Task: estimate the PBEsol+U result for a neutral Sr monovacancy in ZnSrOTe in P63mc (periodic cell with 32 atoms) (remark: doubtful).
Answer: net spin magnetic moment per cell 0.222 μ_B and largest atomic spin magnetic moment 0.033 μ_B

Task: estimate the rVV10 result for W replacing Re (7-fold site) in ReI3 in P21/m (sublattice concentration 1/6).
Answer: net spin magnetic moment per cell 1 μ_B and largest atomic spin magnetic moment 0.162 μ_B

Q: What does r²SCAN+D3(BJ)-ATM give for a neutral H interstitial in ζ-V2O5 in C2/m (42-atom cell)?
A: The net spin magnetic moment per cell is 0.999 μ_B and the largest atomic spin magnetic moment is 0.552 μ_B.

Q: What does PBEsol give for Bi replacing Sn in WSnAl2O8 in Cm (sublattice concentration 1/4)?
A: The net spin magnetic moment per cell is 1 μ_B and the largest atomic spin magnetic moment is 0.179 μ_B.

Q: What does SOGGA give for Er replacing Pb in alpha-PbO2 in Pbcn (sublattice concentration 1/16)?
A: The net spin magnetic moment per cell is 4.076 μ_B and the largest atomic spin magnetic moment is 3.039 μ_B.

Q: What does r²SCAN+rVV10 give for a neutral O monovacancy (4-fold site) in Ni2SrAs2O8 in R-3 (periodic cell with 52 atoms)?
A: The net spin magnetic moment per cell is 16 μ_B and the largest atomic spin magnetic moment is 1.691 μ_B.

Task: estimate the SCAN+rVV10 result for Nb substituting for Cu (site 2 of 2) in Cu2ZnGeTe4 in I-4 (1 in 8) (remark: doubtful: the moment doesn't fit the electron count, so bands are partly filled on this k-mesh).
Answer: net spin magnetic moment per cell 0.763 μ_B and largest atomic spin magnetic moment 1.052 μ_B

Task: estimate the r2SCAN result for K replacing Sr in melilite-type CuSr2Si2O7 (sublattice concentration 1/8).
Answer: net spin magnetic moment per cell 5 μ_B and largest atomic spin magnetic moment 0.813 μ_B

Q: What does PBEsol give for In replacing Ge in post-perovskite MgGeO3 in Cmcm (In doping level: 8.33%)?
A: The net spin magnetic moment per cell is 0.967 μ_B and the largest atomic spin magnetic moment is 0.074 μ_B.

Q: What does SOGGA give for Nb substituting for V in HfVF6 in Fm-3m (1 in 4) (remark: doubtful: a missing or small moment may come from starting with too little spin, or none)?
A: The net spin magnetic moment per cell is 5.999 μ_B.

Task: estimate the BEEF-vdW result for Mn substituting for Cr in CrOF3 in P41 (1 in 8).
Answer: net spin magnetic moment per cell 9 μ_B and largest atomic spin magnetic moment 1.946 μ_B

Task: estimate the r²SCAN+D3(BJ)-ATM result for Ta substituting for Ga in β-GaS in P63/mmc (1 in 16).
Answer: net spin magnetic moment per cell 2 μ_B and largest atomic spin magnetic moment 0.932 μ_B